LaScP (I4/mmm) by r2SCAN (remark: metallic, and in good metals electrons carry most of the heat) => B/G 1.86, speed of sound (longitudinal) 4.94 km/s, shear sound velocity 2.76 km/s, average sound velocity 3.08 km/s, Debye temperature TD 319 K, minimum lattice thermal conductivity 0.70 W/(m K)
NaCrSnSe4 (Pm) by r2SCAN+rVV10 => absolute value of the spin moment μS at the Cr site (SOC included) 2.91 Bohr magnetons
KEuW₂O₈ (C2/c) by HSE06 => theoretical bandgap 3.48 eV
CaPtBi (Pnma) by r2SCAN => g(EF) 0.41 per eV per atom
LaPd₈Ga₄ (I4/mmm) by r2SCAN => L* (CIELAB colour) 79, a* value 2, CIE 1976 b* coordinate 1, CIELAB chroma C* 2
Cu₂HfS₃ (P2₁/m) by r2SCAN => theoretical lowest direct bandgap 0.81 eV, theoretical Eg (with SOC) 0.71 eV
RhUS₃ (Pnma) by r2SCAN => mean ε2 over 800–2500 nm (interband only, no Drude term) 15
BaCa2Pd2 (C2/m) by r2SCAN => optical dielectric constant (real part, 633 nm) -3.9, imaginary part of the dielectric function at 633 nm 9.8
RhSb2O6 (P42/mnm) by r2SCAN => magnetic moment 0.00 Bohr magnetons per atom
Ge₂SbO₆ (C2/c) by r2SCAN => occupation n_5p per Sb atom 1.2, normalized first moment of the occupied Sb 5p projected density of states about EF -7.13 eV, occupation n_2p per O atom 5.0, normalized first moment of the occupied O 2p projected density of states about EF -5.19 eV
Ni₅Sn (C2/m) by r2SCAN => formation enthalpy -0.03 eV per atom
Ti3Mn2Ga (P4/mmm) by r2SCAN => formation enthalpy -0.28 eV per atom